MgRhIr2 in Imm2 was studied in r2SCAN, where its DOS at E_F equals 0.47 per eV per atom. Within r2SCAN, Pd₄Au₃ in C2/m, No. 12 is found to have a DOS at E_F of 0.77 per eV per atom.